At the r²SCAN level, PdPtS2 in Pmmm, No. 47 shows an E_f of -0.5 eV atom⁻¹.
According to r²SCAN+rVV10, CsTlGe2Te4 in P21/c has an E_f of -0.4 eV atom⁻¹.
According to r²SCAN+rVV10, Al2As2Ga10Se13Zn in Cm, No. 8 has an E_f of -0.7 eV atom⁻¹.
At the r²SCAN+rVV10 level, Hf3Bi in I-4 shows an E_f of -0.2 eV atom⁻¹.
According to PBEsol, Ba4CdO12Sb3 in Im-3m, No. 229 has an E_f of -2.1 eV atom⁻¹.
At the r²SCAN level, B8Hf3O24SiSr4 in R-3, No. 148 shows an E_f of -3.1 eV atom⁻¹.
At the r²SCAN+U level, Na4Cu2MnTiO8 in P-1 shows an E_f of -1.9 eV atom⁻¹.
At the r²SCAN+rVV10 level, AsCa4S4Y in Immm, No. 71 shows an E_f of -2.3 eV atom⁻¹.
According to r²SCAN+rVV10, CdHg2SSe2 in Cmc2_1, No. 36 has an E_f of -0.4 eV atom⁻¹.
At the HSE06 level, B4CrLi4Mo3P16Si4 in R3m, No. 160 shows an E_f of -0.4 eV atom⁻¹.
At the r²SCAN level, Na2Gd3VW4O20 in I-4 shows an E_f of -2.8 eV atom⁻¹.
At the r²SCAN+rVV10 level, C12H11BNF3 in P1, No. 1 shows an E_f of -0.2 eV atom⁻¹.
According to r²SCAN, LaIr2Sn2 in P4/nmm has an E_f of -0.7 eV atom⁻¹.
At the HSE06 level, Cu6TiWTe8 in F-43m shows an E_f of -0.3 eV atom⁻¹.
According to HSE06, Cd3O2S in Cc, No. 9 has an E_f of -0.9 eV atom⁻¹.
At the r²SCAN+rVV10 level, As2S in Cmcm shows an E_f of 0.0 eV atom⁻¹.
At the r²SCAN+U level, TiOTe in P213 shows an E_f of -1.6 eV atom⁻¹.
According to r²SCAN+U, La7Mo7O30 in R-3 has an E_f of -2.8 eV atom⁻¹.
According to r²SCAN+rVV10, As2S2Se in C2/m, No. 12 has an E_f of -0.1 eV atom⁻¹.
According to r²SCAN+rVV10, ordered K0.5Na1.5MgSiS4 in P422, No. 89 has an E_f of -1.3 eV atom⁻¹.
According to r²SCAN+rVV10, Ba2MgS3SrTe2 in P2_1/m, No. 11 has an E_f of -1.9 eV atom⁻¹.
At the r²SCAN+rVV10 level, C6K5N6Re in C2/m, No. 12 shows an E_f of -0.5 eV atom⁻¹.
At the HSE06 level, PbTi3O7 in Cm shows an E_f of -2.8 eV atom⁻¹.
According to r²SCAN, CaAg2GeTe4 in I-42m has an E_f of -0.5 eV atom⁻¹.
At the r²SCAN level, MnO4Pt in I4_1md, No. 109 shows an E_f of -1.3 eV atom⁻¹.
At the r²SCAN level, Ge4CO6 in F-43m shows an E_f of -1.3 eV atom⁻¹.
At the r²SCAN level, B8Ba4Cl2INaO18Sc2 in P4_2nm, No. 102 shows an E_f of -2.9 eV atom⁻¹.
According to r²SCAN+rVV10, BiSnTe in P4/nmm, No. 129 has an E_f of -0.1 eV atom⁻¹.
Experiment gives Ga2Se3 (cubic, F-43m) a formation enthalpy of -0.8474 eV/atom (298 K). According to r²SCAN+rVV10, beta-gallium(III) selenide has an E_f of -0.7 eV atom⁻¹.
At the r²SCAN+rVV10 level, InPSSi in R3m, No. 160 shows an E_f of -0.3 eV atom⁻¹.
At the r²SCAN level, Li2CuAl in F-43m shows an E_f of -0.2 eV atom⁻¹.
At the r²SCAN+rVV10 level, Br2La2Te in R-3m, No. 166 shows an E_f of -1.9 eV atom⁻¹.